{"compound": "MoSSe", "system": "atomically thin sheet, in-plane uniaxial ε = +1.5%, ⊥ shortest lattice translation, other dimensions kept constant", "method": "PBEsol", "strain energy Es [meV per atom]": 2.383, "uniaxial membrane stress (negative in compression) [N/m]": 1.850}
{"compound": "Zr2HfSiO8", "space_group": "No. 119", "method": "HSE06", "calculated E_gap [eV]": 5.83}